CrRh₃ in P-6m2, Cu at the Rh position (Cu_Rh) (next to 3 Cr and 9 Rh), 1 of 27 replaced by HSE06 hybrid DFT → ΔE_sub 1.0 eV